First-principles data

Within r²SCAN+rVV10, Ni3S4 (I41/amd) is found to have a DOS near E_F (about ±0.4 eV) of 0.576 states/eV per atom.

orthorhombic Au5Pt3Sr8As8 (No. 38) was studied in r²SCAN (remark: doubtful), where its DOS near E_F (about ±0.4 eV) equals 0.217 states/eV per atom.

Within GGA-PBEsol, cubic NbO (No. 221) is found to have a DOS near E_F (about ±0.4 eV) of 0.394 states/eV per atom.

Within LDA, neutral Va_S (site 3 of 8) in triclinic Mo2WNbS8 (No. 1) (24 atoms per supercell) is found to have a DOS near E_F (about ±0.4 eV) of 0.312 states/eV per atom.

P_Te (next to 3 Ag and 1 As) in orthorhombic CuAgAs2Te2 (No. 31) (site fraction 1/8) was studied in AM05, where its DOS near E_F (about ±0.4 eV) equals 0.252 states/eV per atom.

Within RPBE, Au_Pt (next to 2 Pd, 2 Pt and 6 Si) in monoclinic NiPdPt2Si4 (No. 6) (with 25% gold) is found to have a DOS near E_F (about ±0.4 eV) of 0.300 states/eV per atom.

trigonal PtSSe (No. 164) was studied in PBE+D3(BJ), where its DOS near E_F (about ±0.4 eV) equals 0.199 states/eV per atom.

CuPt-ordered Ga2AsSb was studied in PBE+D3 (remark: doubtful), where its DOS near E_F (about ±0.4 eV) equals 0.036 states/eV per atom.